The (11-20) surface of CaAg2Se2 (P-3m1) (4.3 Å film) was studied in HSE06, where its ⟨dNN⟩ equals 2.659 Å, its film thickness t from the outermost nuclear positions equals 2.459 Å and its shortest interatomic distance equals 2.611 Å.
A neutral Al interstitial in Ba₂ZnAl₇ (P4̄m2, no. 115) (40-atom cell) was studied in r²SCAN, where its largest displacement of a host atom equals 2.570 Å.
A Ga-for-Ge substitution (site 3 of 3) in K₂Cu₃Ge₅O₁₄ (P1̄, no. 2) (1 in 5) was studied in MS0, where its total magnetization of the cell equals 2 Bohr magnetons and its highest spin moment of any atom equals 0.649 Bohr magnetons.
Within PET-OMAD-S (machine-learned potential), a Se-for-Zn substitution in perovskite zinc metagermanate (Pnma, no. 62) (1 in 8) is found to have an energy of substitution of 4.50 eV.
Within PBEsol, MnPd2Ga (P4/mmm) is found to have a unit-cell edge length a of 3.962 Å and a lattice constant c of 3.616 Å.
A sheet of SnTaVS6 (Cm) (2 layers) was studied in r2SCAN+D3(BJ) (remark: doubtful: the average over energy may be far from the value at the Fermi level itself, and can even change the other way), where its electronic density of states near the Fermi level (within about 0.2 eV) equals 0.139 states/eV per atom.
A neutral missing H atom in LiH₂AsOF₆ (Imma, no. 74) (44-atom cell) was studied in PBEsol, where its total magnetization of the cell equals 1 Bohr magnetons.
La₃Ni₄Ga₂(010) surface (C2/m, no. 12) (4.2 Å film) was studied in vdW-DF2, where its electronic density of states near the Fermi level (within about 0.2 eV) equals 0.841 states/eV per atom.
Sn substituting for Ga in Sc2Ir3Ga (P-3m1) (1 in 6) was studied in HISS, where its electronic density of states near the Fermi level (within about 0.4 eV) equals 0.247 states/eV per atom.
Within AM05, Rh₆Zn₅B (Immm, no. 71) is found to have an electronic density of states near the Fermi level (within about 0.4 eV) of 0.721 states/eV per atom.
Within HSE06, strontium metasilicate (SrSiO₃) (R3̄m, no. 166) is found to have a calculated bandgap energy of 6.45 eV.
Within r²SCAN, Mg₄Pd₂Sn₅ (P2/m, no. 10) is found to have a unit-cell edge length a of 7.598 Å, a length of lattice vector b of 3.336 Å and a lattice constant c of 9.377 Å.
A Lu-for-Y substitution in MgYCu (P6̄2m, no. 189) (11.1% Lu) was studied in r²SCAN, where its electronic density of states near the Fermi level (within about 0.4 eV) equals 0.794 states/eV per atom.
Within LDA, KNaPdS2 (Cmc21) (remark: doubtful) is found to have a harmonic mean of the directional hole effective masses of 2.306 m0.
Within MS2, YbNi₂As₂ (Fmmm, no. 69) is found to have an electronic density of states near the Fermi level (within about 0.4 eV) of 0.538 states/eV per atom.
Within r2SCAN-L, the (110) surface of protactinium dioxide (PaO₂) (Fm3̄m, no. 225) (3.8 Å film) (remark: doubtful: it includes the strain energy of another functional's geometry) is found to have a surface formation energy of 1.24 J/m2.
The (100) surface of strontium lanthanum gallate (SrLaGaO₄) (I4mm, no. 107) (3.8 Å film) was studied in HSE06, where its ⟨dNN⟩ equals 2.102 Å, its film thickness t from the outermost nuclear positions equals 2.681 Å and its shortest interatomic distance equals 1.938 Å.
Gd2BiO2 (I4/mmm) was studied in PBEsol+SOC, where its electronic density of states near the Fermi level (within about 0.4 eV) equals 0.217 states/eV per atom, its highest spin moment of any atom equals 6.718 Bohr magnetons and its magnitude of the largest atomic orbital magnetic moment equals 0.038 Bohr magnetons.
YGe (I41/amd) was studied in LDA, where its electronic density of states near the Fermi level (within about 0.2 eV) equals 0.709 states/eV per atom.
Nb2ZnAl3 (P63/mmc) was studied in PET-MAD-S 1.6 (machine-learned potential), where its enthalpy of formation equals -0.39 eV per atom.
MoPt2Si3 (Pmc21) was studied in r2SCAN+rVV10, where its electronic density of states near the Fermi level (within about 0.4 eV) equals 0.194 states/eV per atom.
The (110) surface of TaRu3Si2 (P4/mmm) (8.2 Å film) was studied in HSE06, where its work function equals 4.83 eV.
Within HSE06, a Ge-for-Bi substitution in SrZnBiF (P4/nmm, no. 129) (1 in 8) is found to have a calculated maximum gap around the Fermi energy of 0.442 eV and a calculated ε(lowest unoccupied) − ε(highest occupied) of 0.000 eV.
Zr₅RhZn₄ (P4/mmm, no. 123) was studied in PET-OMat-S (machine-learned potential), where its enthalpy of formation equals -0.38 eV per atom.